DFT results

ordered In0.75Ga0.25Se0.75S0.25, nanosheet, isotropic in-plane strain of -1.5%; DFT (LDA) (remark: doubtful); hole mass (harmonic mean over directions): 0.304 m_e
ordered ZnIn0.5Al1.5O4 (#166); DFT (PBEsol); hole mass (harmonic mean over directions): 1.764 m_e